Relaxed structures from a DFT study of N on O's site next to a vacancy of Al in LaAlO3 (R-3c)

They can include metastable forms and reference structures, such as a clean host or a free molecule. Learned potentials proposed many of the starting structures, and made any amorphous part.

A periodic cell (Al31La32NO95, charge -3, net moment 1 μB), relaxed in DD-r2SCAN (22.6% exact exchange):
159
Lattice="0 0 -13.0462 0 -12.3347 4.3487 -10.6821 6.1673 4.3487" pbc="T T T"
O -1.412 -0.625 -11.947
Al -2.67 -1.547 -10.869
O -0.148 -4.605 -9.776
O -1.243 -2.167 -9.788
La -5.32 -0.013 -9.786
O -2.825 -0.024 -9.752
La -0.007 -0.007 -9.788
La -0.143 -9.169 -9.708
La -2.673 -4.781 -9.718
Al -2.669 1.538 -8.688
Al -10.679 6.161 -8.693
La -2.658 -10.664 -7.651
La -0.141 -6.24 -7.67
O -2.487 -5.988 -7.565
O -4.09 -3.923 -7.597
O -6.76 -3.69 -7.597
O -1.39 -3.627 -7.559
La -8.016 -1.552 -7.598
O -5.188 -1.518 -7.623
La -2.677 -1.536 -7.621
O -6.763 0.631 -7.602
O -1.419 0.635 -7.588
O -9.426 0.936 -7.606
O -4.081 0.906 -7.584
O -7.839 3.086 -7.621
O -9.42 5.243 -7.614
O -1.307 -8.67 -7.528
N -4.147 -8.292 -7.537
Al -2.664 -4.568 -6.493
Al -10.65 0.02 -6.549
Al -5.344 0.002 -6.517
Al -8.009 4.621 -6.53
La -2.674 -7.694 -5.619
O -9.222 -0.624 -5.456
O -1.235 -10.189 -5.397
O -3.951 -9.948 -5.403
O -5.495 -7.739 -5.435
O -0.128 -7.71 -5.401
O -3.945 -5.507 -5.43
O -6.609 -5.263 -5.422
O -1.256 -5.235 -5.387
O -8.179 -3.092 -5.424
La -5.35 -3.095 -5.439
O -2.845 -3.075 -5.405
O -6.584 -0.924 -5.435
O -1.255 -0.927 -5.445
O -3.926 -0.631 -5.432
La -8.017 1.546 -5.417
O -5.514 1.538 -5.437
O -9.263 3.715 -5.443
Al -5.334 -6.168 -4.36
Al -5.344 3.084 -4.352
Al -0.001 -6.165 -4.343
Al -8.011 -1.545 -4.349
Al -2.671 -1.538 -4.344
Al -10.679 3.09 -4.342
O -2.52 -9.254 -3.257
La -5.318 -9.245 -3.261
La -0.023 -9.236 -3.259
O -4.085 -7.057 -3.258
O -6.75 -6.804 -3.267
La -8.008 -4.623 -3.279
O -5.184 -4.617 -3.267
La -2.669 -4.644 -3.259
O -6.747 -2.452 -3.262
O -1.419 -2.449 -3.253
O -7.83 -0.001 -3.262
La -5.351 0.011 -3.25
O -2.495 0.004 -3.28
O -9.425 2.179 -3.26
O -4.086 2.16 -3.298
O -6.766 2.446 -3.275
La -8.003 4.611 -3.255
O -10.494 4.655 -3.28
O -1.389 -6.792 -3.224
O -10.485 -4.657 -3.246
O -9.392 -2.176 -3.244
O -4.09 -2.153 -3.248
Al -0.002 -12.332 -2.171
Al -2.671 -7.709 -2.172
Al -5.342 -3.084 -2.173
Al 0 -3.084 -2.171
Al -8.015 1.542 -2.174
Al -2.679 1.504 -2.186
Al -10.649 -3.103 -2.142
La -2.673 -10.767 -1.08
O -0.166 -10.805 -1.071
O -3.951 -8.621 -1.115
O -1.259 -8.368 -1.098
O -6.606 -8.35 -1.099
O -8.177 -6.172 -1.087
La -5.322 -6.18 -1.091
O -2.829 -6.162 -1.094
La -0.026 -6.182 -1.083
O -6.592 -4.011 -1.094
O -1.256 -3.996 -1.097
O -9.253 -3.72 -1.08
O -3.918 -3.709 -1.109
O -5.528 -1.562 -1.07
O -0.159 -1.559 -1.071
La -8.026 -1.526 -1.095
La -2.665 -1.544 -1.071
O -9.263 0.64 -1.074
O -3.946 0.563 -1.121
O -6.602 0.906 -1.083
La -10.673 3.08 -1.092
O -8.191 3.087 -1.086
Al -0.004 -9.248 0.006
Al -8.012 -4.623 -0.001
Al -2.676 -4.625 -0.003
Al -5.346 -0.008 -0.003
Al -8.015 4.627 0.005
O -4.121 -5.227 1.034
O -1.399 -9.884 1.099
O -5.219 -7.705 1.051
O -6.777 -5.53 1.083
O -1.412 -5.506 1.071
O -9.431 -5.236 1.098
O -7.841 -3.076 1.078
La -5.333 -3.077 1.092
O -2.511 -3.065 1.06
La -0.02 -3.082 1.098
O -9.417 -0.898 1.096
O -4.094 -0.92 1.091
O -6.761 -0.635 1.098
La -8.019 1.527 1.072
O -5.196 1.502 1.092
O -10.511 1.55 1.093
O -6.806 3.681 1.11
O -9.441 4.009 1.092
La -2.682 -7.707 1.303
Al -5.38 -6.142 2.139
Al -8.015 -1.543 2.177
Al -5.378 3.006 2.201
O -2.847 -9.387 3.232
O -6.637 -7.07 3.248
O -1.156 -7.018 3.175
O -4.031 -6.741 3.154
O -5.537 -4.59 3.248
O -9.272 -2.472 3.237
O -1.247 -11.466 3.259
La -5.24 -9.17 3.324
O -9.28 -6.8 3.266
La -8.02 -4.628 3.275
O -3.932 -2.452 3.253
O -6.607 -2.163 3.268
O -8.191 -0.011 3.278
O -6.608 2.141 3.267
O -9.263 2.453 3.26
Al -5.343 -3.068 4.345
Al -8.016 1.538 4.353
O -7.851 -6.164 5.431
La -5.225 -6.18 5.36
La -10.673 -6.148 5.449
O -9.413 -3.991 5.421
O -10.488 -1.519 5.381
Al -8.016 -4.624 6.526
La -8.003 -7.705 7.595
O -9.262 -5.564 7.602

A periodic cell (Al31La32NO95, charge +2), relaxed in r2SCAN:
159
Lattice="0 0 -13.1111 0 -12.3986 4.3704 -10.7375 6.1993 4.3704" pbc="T T T"
Al -0.012 -6.197 -10.918
O -1.269 -2.216 -9.852
La -0.148 0.017 -9.922
O -1.246 -7.097 -9.815
La -2.649 -4.62 -9.819
O -0.12 -4.639 -9.819
O -3.954 -2.459 -9.825
O -2.803 -0.017 -9.815
Al -2.658 -7.734 -8.732
O -1.427 -8.635 -7.66
O -2.505 -6.175 -7.656
O -4.099 -4.015 -7.681
La -2.727 -1.561 -7.657
O -6.763 0.651 -7.658
O -1.249 0.697 -7.698
O -7.883 3.081 -7.707
La -5.326 3.071 -7.669
O -4.1 -8.375 -7.633
La -5.372 -6.194 -7.605
O -1.397 -3.693 -7.632
O -5.199 -1.557 -7.627
La -8.057 -1.531 -7.633
O -4.032 0.88 -7.627
O -9.44 5.36 -7.537
Al -0.052 -9.284 -6.577
Al -2.687 -4.649 -6.559
Al -8.035 4.498 -6.634
Al -8.056 -4.65 -6.527
Al -0.091 -0.102 -6.468
Al -5.352 -0.005 -6.548
O -1.36 -10.182 -5.521
La -2.689 -7.746 -5.465
O -0.196 -7.723 -5.469
O -3.965 -5.583 -5.503
O -6.649 -5.325 -5.462
O -1.277 -5.277 -5.457
La -10.734 -3.09 -5.457
O -2.852 -3.105 -5.459
O -6.639 -0.887 -5.462
O -9.311 -0.658 -5.487
O -3.947 -0.637 -5.456
La -8.043 1.48 -5.473
O -5.501 1.568 -5.485
O -9.282 3.764 -5.464
O -3.994 -9.961 -5.446
O -5.558 -7.761 -5.412
La -0.017 -3.162 -5.421
O -8.19 -3.112 -5.444
La -5.381 -3.101 -5.45
O -1.286 -0.925 -5.444
Al -2.682 -10.83 -4.382
Al -10.733 -6.188 -4.371
Al -5.377 -6.188 -4.363
Al -0.005 -6.197 -4.372
Al -8.055 -1.554 -4.359
Al -2.708 -1.55 -4.356
Al -10.728 3.122 -4.383
O -2.54 -9.299 -3.285
O -4.115 -7.096 -3.264
O -1.419 -6.847 -3.274
O -10.637 -4.64 -3.318
O -5.171 -4.632 -3.343
La -2.676 -4.647 -3.279
O -6.783 -2.442 -3.28
O -1.428 -2.443 -3.251
O -9.484 -2.2 -3.293
O -4.11 -2.177 -3.278
La -10.721 -0.012 -3.264
O -7.93 -0.001 -3.301
La -5.384 -0.012 -3.264
O -2.544 0.003 -3.287
O -9.446 2.236 -3.258
O -4.085 2.23 -3.285
O -6.745 2.375 -3.271
O -10.525 4.748 -3.336
O -6.832 -6.771 -3.152
La -8.073 -4.585 -3.199
La -8.042 4.347 -3.191
Al -2.673 -7.754 -2.191
Al -5.339 -3.107 -2.201
Al -8.05 1.452 -2.151
Al -2.683 1.54 -2.201
O -6.531 -4.028 -1.161
La -2.695 -10.826 -1.091
O -3.953 -8.649 -1.096
O -6.673 -8.377 -1.077
O -1.272 -8.423 -1.102
La -5.32 -6.173 -1.139
O -2.815 -6.212 -1.071
La -0.004 -6.206 -1.098
O -1.233 -4.012 -1.063
O -9.49 -3.736 -1.112
O -3.887 -3.749 -1.138
O -5.504 -1.559 -1.076
La -2.698 -1.551 -1.092
O -0.11 -1.554 -1.059
O -9.333 0.631 -1.091
O -3.959 0.656 -1.102
O -6.63 0.892 -1.086
La -5.343 3.049 -1.066
O -8.184 3.079 -1.081
La -8.068 -1.758 -1.005
O -8.308 -6.054 -0.707
Al -5.356 -9.294 -0.013
Al -2.697 -4.642 -0.002
Al -5.378 -0.007 -0.001
N -8.329 -5.433 0.396
O -1.398 -9.997 1.029
O -7.222 -5.513 0.997
O -4.246 -5.288 1.048
La -10.681 -3.069 1.029
La -5.471 -3.083 1.047
O -9.491 4.048 1.05
La -0.012 -12.387 1.146
La -2.646 -7.771 1.076
O -5.28 -7.708 1.082
O -1.472 -5.538 1.139
O -2.554 -3.107 1.09
La -0.029 -3.115 1.072
O -9.495 -0.87 1.115
O -4.108 -0.893 1.102
O -1.417 -0.652 1.094
O -6.775 -0.624 1.12
La -8.05 1.533 1.088
O -10.6 1.576 1.072
O -5.215 1.576 1.064
O -6.785 3.784 1.089
O -7.954 -3.019 1.218
Al -2.718 -1.57 2.172
Al -8.061 -1.514 2.229
Al -10.735 3.103 2.189
Al -5.383 3.102 2.189
Al -5.247 -6.273 2.283
O -9.268 -6.802 3.148
O -10.733 -4.647 3.137
O -1.266 -11.516 3.248
O -6.625 -7.096 3.225
O -5.58 -4.668 3.204
O -6.642 2.178 3.243
O -9.305 2.465 3.244
O -2.808 -9.299 3.265
O -3.893 -6.844 3.288
O -6.632 -2.165 3.335
O -8.205 0.017 3.285
La -5.369 0.001 3.267
La -8.06 -4.551 3.373
O -9.329 -2.382 3.354
Al -8.05 1.546 4.34
Al -8.045 -7.724 4.353
Al -10.73 -3.081 4.36
Al -5.367 -3.093 4.365
La -2.703 -10.835 5.44
O -7.918 -6.183 5.438
O -9.475 -3.992 5.474
O -6.783 -3.757 5.464
O -10.647 -1.541 5.474
O -9.483 0.912 5.453
La -8.06 -7.74 7.612
O -9.324 -5.568 7.645

A periodic cell (Al31La32NO95, charge +1, net moment 1 μB), relaxed in r2SCAN:
159
Lattice="0 0 -13.1111 0 -12.3986 4.3704 -10.7375 6.1993 4.3704" pbc="T T T"
O -1.158 -7.04 -9.897
O -0.127 -4.604 -9.874
O -2.825 0.023 -9.857
La -0.068 -9.192 -9.777
La -2.633 -4.708 -9.769
O -3.947 -2.442 -9.814
O -1.259 -2.179 -9.838
La -5.362 -0.057 -9.816
O -6.627 2.181 -9.772
Al -5.362 -3.1 -8.741
Al 0.001 -3.1 -8.74
Al -8.062 1.543 -8.719
La -0.189 -6.294 -7.724
O -1.432 -3.731 -7.669
La -2.683 -1.553 -7.651
O -4.145 0.93 -7.727
O -9.466 5.246 -7.681
La -2.619 -10.855 -7.626
La -5.383 -6.12 -7.628
O -4.134 -3.971 -7.623
La -8.059 -1.559 -7.64
O -5.238 -1.544 -7.646
O -6.816 0.614 -7.628
O -1.46 0.621 -7.604
O -7.898 3.068 -7.61
O -1.397 -8.774 -7.535
O -2.603 -6.115 -7.516
Al -5.375 0.007 -6.565
Al -8.049 4.638 -6.573
Al -2.699 -4.606 -6.518
Al -0.011 -0.001 -6.548
O -3.887 -9.848 -5.615
O -5.386 -7.721 -5.646
La -2.627 -7.687 -5.541
O -0.12 -7.732 -5.459
O -9.323 -5.548 -5.45
O -6.63 -5.299 -5.478
O -8.191 -3.089 -5.48
La -5.372 -3.096 -5.455
O -2.828 -3.058 -5.488
La -0.001 -3.114 -5.477
O -9.259 -0.628 -5.507
O -3.926 -0.609 -5.483
La -8.07 1.542 -5.461
O -5.497 1.576 -5.494
La -10.727 6.187 -5.46
O -1.198 -10.241 -5.364
O -3.963 -5.465 -5.382
O -1.263 -5.249 -5.412
O -6.596 -0.899 -5.423
O -1.234 -0.914 -5.44
O -9.301 3.776 -5.433
Al -2.671 -10.839 -4.38
Al -10.736 -6.189 -4.372
Al -5.352 -6.189 -4.377
Al -2.666 -1.56 -4.384
Al -8.063 -1.549 -4.373
O -6.779 -6.913 -3.366
O -2.569 -9.317 -3.266
La -0.006 -9.287 -3.279
O -4.124 -7.118 -3.277
O -1.425 -6.868 -3.299
La -2.684 -4.651 -3.273
La -8.055 -4.641 -3.285
O -6.794 -2.459 -3.265
O -1.415 -2.49 -3.292
O -9.484 -2.215 -3.309
O -4.105 -2.218 -3.296
O -7.914 -0.026 -3.268
La -5.403 -0.046 -3.306
O -2.502 -0.05 -3.279
O -9.504 2.175 -3.279
O -4.111 2.168 -3.255
O -6.816 2.419 -3.318
O -10.589 4.647 -3.266
La -8.095 4.648 -3.311
La -5.364 -9.286 -3.238
O -10.559 -4.717 -3.222
O -5.262 -4.672 -3.23
Al -2.705 1.423 -2.273
Al -2.688 -7.75 -2.202
Al -10.722 -3.129 -2.155
Al -5.378 -3.105 -2.172
Al -0.002 -3.093 -2.187
Al -8.131 1.504 -2.219
O -0.162 -1.49 -1.153
La -5.592 2.976 -1.198
La -2.687 -10.836 -1.129
O -0.172 -10.844 -1.069
O -3.944 -8.636 -1.069
O -6.615 -8.366 -1.097
O -1.271 -8.397 -1.094
O -8.181 -6.177 -1.144
La -5.368 -6.19 -1.113
O -2.825 -6.186 -1.11
La -0.001 -6.198 -1.095
O -6.62 -3.987 -1.059
O -1.266 -3.959 -1.07
O -3.958 -3.756 -1.066
O -9.286 -3.719 -1.096
La -2.688 -1.586 -1.079
La -8.065 -1.537 -1.104
O -5.489 -1.54 -1.099
O -3.943 0.682 -1.098
O -6.671 0.853 -1.103
O -8.174 3.104 -1.123
O -9.32 0.673 -1.049
Al -5.362 -9.297 -0.007
Al 0 -9.292 0.009
Al -2.679 -4.65 0.013
Al -8.053 -4.632 -0.01
Al -10.736 0.005 0.001
Al -5.353 0 -0.001
O -5.175 1.64 1.049
O -5.236 -7.778 1.133
La -2.651 -7.703 1.072
O -6.815 -5.565 1.079
O -1.405 -5.541 1.058
O -4.086 -5.375 1.139
O -9.492 -5.293 1.073
O -7.891 -3.099 1.104
La -5.355 -3.103 1.097
O -2.566 -3.115 1.114
La -0.013 -3.102 1.097
O -9.46 -0.902 1.097
O -4.109 -0.901 1.098
O -1.422 -0.675 1.056
O -6.765 -0.619 1.106
O -10.584 1.526 1.144
La -8.108 1.517 1.091
O -6.717 3.738 1.071
O -9.447 3.977 1.07
O -1.488 -9.888 1.168
Al -5.458 -6.204 2.139
Al -8.049 -1.552 2.184
Al -2.683 -1.559 2.189
Al -5.484 3.009 2.262
O -1.326 -11.368 3.315
O -6.621 -7.088 3.298
O -3.901 -6.916 3.33
O -9.302 -6.826 3.273
O -5.478 -4.687 3.273
La -8.067 -4.633 3.277
O -9.31 -2.466 3.274
O -6.623 -2.209 3.269
O -8.2 0.008 3.267
O -9.305 2.495 3.285
O -3.106 -8.983 3.454
N -3.691 -7.998 4.151
Al -8.042 -7.74 4.366
La -10.701 -6.209 5.448
O -6.793 -3.781 5.435
O -10.567 -1.546 5.42
O -9.484 0.909 5.429
O -7.919 -6.216 5.485
O -9.49 -4.018 5.459
Al -10.706 0.016 6.52
Al -8.079 -4.637 6.561
La -8.077 -7.722 7.653

A periodic cell (Al31La32NO95, charge -3, net moment 1 μB), relaxed in r2SCAN:
159
Lattice="0 0 -13.1111 0 -12.3986 4.3704 -10.7375 6.1993 4.3704" pbc="T T T"
O -1.426 -0.62 -12.008
Al -2.684 -1.555 -10.923
La -0.142 -9.217 -9.756
La -2.687 -4.804 -9.765
O -0.16 -4.629 -9.824
O -1.244 -2.169 -9.837
La -5.347 -0.013 -9.834
O -2.849 -0.023 -9.802
La -0.007 -0.007 -9.836
Al -2.683 1.546 -8.731
Al -10.735 6.193 -8.735
La -2.673 -10.718 -7.691
La -0.139 -6.271 -7.709
O -5.205 -1.528 -7.658
La -2.692 -1.543 -7.658
O -7.868 3.1 -7.656
O -9.475 5.259 -7.653
O -1.322 -8.727 -7.567
N -4.179 -8.327 -7.578
O -2.488 -6.021 -7.603
O -4.115 -3.955 -7.637
O -6.8 -3.702 -7.637
O -1.402 -3.637 -7.597
La -8.057 -1.56 -7.637
O -6.805 0.623 -7.639
O -1.433 0.627 -7.625
O -4.109 0.919 -7.625
O -9.482 0.951 -7.645
Al -10.704 0.021 -6.582
Al -8.051 4.644 -6.562
Al -2.677 -4.59 -6.525
Al -5.371 0.002 -6.55
La -2.691 -7.736 -5.656
O -5.532 -7.778 -5.463
O -3.96 -5.545 -5.458
O -8.233 -3.107 -5.453
La -5.378 -3.111 -5.466
O -6.61 -0.937 -5.459
O -1.254 -0.941 -5.47
O -9.261 -0.616 -5.485
O -3.939 -0.622 -5.459
O -5.553 1.548 -5.467
O -9.305 3.726 -5.468
O -1.234 -10.249 -5.42
O -3.965 -9.988 -5.431
O -0.141 -7.748 -5.433
O -6.638 -5.28 -5.448
O -1.258 -5.25 -5.412
O -2.872 -3.09 -5.434
La -8.058 1.554 -5.445
Al -5.361 -6.198 -4.381
Al -0.002 -6.197 -4.365
Al -8.053 -1.553 -4.371
Al -2.685 -1.546 -4.366
Al -10.734 3.106 -4.363
Al -5.371 3.1 -4.372
La -5.345 -9.293 -3.276
O -2.524 -9.304 -3.27
La -0.025 -9.284 -3.275
O -4.112 -7.103 -3.274
O -6.79 -6.832 -3.286
O -10.528 -4.683 -3.259
La -2.682 -4.67 -3.275
La -8.049 -4.648 -3.296
O -5.2 -4.642 -3.282
O -6.79 -2.475 -3.278
O -1.433 -2.473 -3.269
O -9.449 -2.179 -3.265
O -4.118 -2.155 -3.266
O -7.862 -0.003 -3.276
La -5.379 0.011 -3.266
O -2.496 0.002 -3.294
O -9.48 2.179 -3.277
O -4.112 2.16 -3.317
O -6.808 2.466 -3.294
La -8.044 4.633 -3.272
O -10.537 4.678 -3.295
O -1.402 -6.821 -3.241
Al -0.002 -12.396 -2.182
Al -2.685 -7.749 -2.183
Al -10.704 -3.12 -2.152
Al -5.37 -3.1 -2.184
Al 0 -3.1 -2.182
Al -8.056 1.55 -2.185
Al -2.693 1.511 -2.198
O -0.177 -10.86 -1.077
La -2.687 -10.822 -1.085
O -3.966 -8.673 -1.119
O -6.634 -8.381 -1.103
O -1.26 -8.401 -1.103
O -8.23 -6.202 -1.096
La -5.348 -6.213 -1.096
O -2.853 -6.193 -1.102
La -0.027 -6.215 -1.089
O -6.619 -4.041 -1.098
O -1.255 -4.025 -1.099
O -9.294 -3.727 -1.086
O -3.932 -3.718 -1.115
O -5.567 -1.57 -1.076
La -2.679 -1.553 -1.076
O -0.17 -1.565 -1.079
La -8.068 -1.533 -1.101
O -9.305 0.636 -1.077
O -3.961 0.558 -1.126
O -6.631 0.922 -1.089
La -10.728 3.096 -1.097
O -8.243 3.105 -1.094
Al -0.004 -9.296 0.006
Al -8.053 -4.647 -0.001
Al -2.689 -4.649 -0.002
Al -5.374 -0.008 -0.003
Al -8.057 4.652 0.004
O -4.15 -5.247 1.036
O -1.411 -9.925 1.105
O -5.234 -7.747 1.061
O -6.82 -5.571 1.088
O -1.428 -5.545 1.079
O -9.486 -5.253 1.101
O -7.87 -3.094 1.086
La -5.361 -3.092 1.098
O -2.515 -3.082 1.067
La -0.021 -3.098 1.103
O -9.472 -0.914 1.1
O -4.121 -0.935 1.096
O -6.802 -0.63 1.102
La -8.062 1.534 1.077
O -5.214 1.508 1.099
O -10.555 1.556 1.102
O -6.848 3.691 1.118
O -9.496 4.037 1.095
La -2.695 -7.746 1.314
Al -5.409 -6.173 2.149
Al -8.057 -1.551 2.188
Al -5.406 3.022 2.212
O -2.872 -9.433 3.247
O -1.154 -7.065 3.194
O -4.043 -6.764 3.171
O -1.249 -11.513 3.277
La -5.265 -9.217 3.345
O -6.663 -7.114 3.267
O -9.321 -6.824 3.282
La -8.063 -4.652 3.291
O -5.576 -4.611 3.261
O -9.314 -2.493 3.254
O -3.946 -2.473 3.27
O -6.635 -2.162 3.286
O -8.245 -0.009 3.292
O -6.635 2.144 3.285
O -9.304 2.478 3.276
Al -5.37 -3.085 4.366
Al -8.057 1.547 4.374
La -5.253 -6.213 5.386
O -9.467 -4.021 5.447
O -10.532 -1.527 5.407
La -10.727 -6.18 5.476
O -7.882 -6.197 5.46
Al -8.057 -4.648 6.558
La -8.046 -7.744 7.633
O -9.305 -5.6 7.641
